MoV2TaO6 (R3) (under 5 GPa) was studied in PBEsol+DMFT, where its long-time d-shell moment in the paramagnet (maximum over sites) equals 2.686 μB and its maximum instantaneous local moment of a d shell equals 2.841 μB.
Within HSE06, ScAlN2 (R-3m) (-2.4% uniaxial strain along [11-20]) is found to have a calculated direct band gap of 3.811 eV.